Simulation summary

Within r²SCAN, Sr2AuIn7 [P4mm] is found to have a mean net atomic charge of Sr from Bader analysis of 1.42 e, a mean net atomic charge of Au from Bader analysis of -1.23 e and a mean net atomic charge of In from Bader analysis of -0.23 e.

Zr2NiAs [Amm2, #38] was studied in r²SCAN, where its mean net atomic charge of Zr from Bader analysis equals 1.42 e, its mean net atomic charge of Ni from Bader analysis equals -1.24 e and its mean net atomic charge of As from Bader analysis equals -1.59 e.

GdBiCuO4 [I4mm, #107] was studied in r2SCAN+U+rVV10, where its mean net atomic charge of Gd from Bader analysis equals 2.17 e, its mean net atomic charge of Bi from Bader analysis equals 1.91 e, its mean net atomic charge of Cu from Bader analysis equals 1.06 e and its mean net atomic charge of O from Bader analysis equals -1.29 e.

Within r²SCAN, Y2RuPdC [P4/mmm, #123] is found to have a mean net atomic charge of Y from Bader analysis of 1.76 e, a mean net atomic charge of Ru from Bader analysis of -0.48 e, a mean net atomic charge of Pd from Bader analysis of -1.45 e and a mean net atomic charge of C from Bader analysis of -1.58 e.

Within r2SCAN+rVV10, K5H4Br [R-3m, #166] is found to have a mean net atomic charge of K from Bader analysis of 0.79 e, a mean net atomic charge of H from Bader analysis of -0.78 e and a mean net atomic charge of Br from Bader analysis of -0.82 e.

Zn4Ga4Al3 [P-1, #2] was studied in r²SCAN, where its mean net atomic charge of Zn from Bader analysis equals -0.26 e, its mean net atomic charge of Ga from Bader analysis equals -0.22 e and its mean net atomic charge of Al from Bader analysis equals 0.63 e.

SrPdGa6 [P4/mmm] was studied in r²SCAN, where its mean net atomic charge of Sr from Bader analysis equals 1.36 e, its mean net atomic charge of Pd from Bader analysis equals -0.93 e and its mean net atomic charge of Ga from Bader analysis equals -0.07 e.

Within r²SCAN, HoPS4 [I41/acd] is found to have a mean net atomic charge of Ho from Bader analysis of 2.02 e, a mean net atomic charge of P from Bader analysis of 1.68 e and a mean net atomic charge of S from Bader analysis of -0.93 e.

Within r²SCAN, CuZrTiSe4 [Imma, #74] is found to have a mean net atomic charge of Cu from Bader analysis of 0.48 e, a mean net atomic charge of Zr from Bader analysis of 1.99 e, a mean net atomic charge of Ti from Bader analysis of 1.63 e and a mean net atomic charge of Se from Bader analysis of -1.03 e.

Sr4FeRh2O9 [P321, #150] was studied in r2SCAN+U, where its mean net atomic charge of Sr from Bader analysis equals 1.62 e, its mean net atomic charge of Fe from Bader analysis equals 1.78 e, its mean net atomic charge of Rh from Bader analysis equals 1.37 e and its mean net atomic charge of O from Bader analysis equals -1.22 e.

Within r²SCAN, Ba4AlNbO8 [Cmmm] is found to have a mean net atomic charge of Ba from Bader analysis of 1.54 e, a mean net atomic charge of Al from Bader analysis of 2.58 e, a mean net atomic charge of Nb from Bader analysis of 2.79 e and a mean net atomic charge of O from Bader analysis of -1.44 e.

Within r2SCAN+rVV10, C9H10ClNO3S [P-1, #2] is found to have a mean net atomic charge of C from Bader analysis of 0.15 e, a mean net atomic charge of H from Bader analysis of 0.12 e, a mean net atomic charge of O from Bader analysis of -1.33 e, a mean net atomic charge of N from Bader analysis of -1.44 e, a mean net atomic charge of S from Bader analysis of 3.11 e and a mean net atomic charge of Cl from Bader analysis of -0.29 e.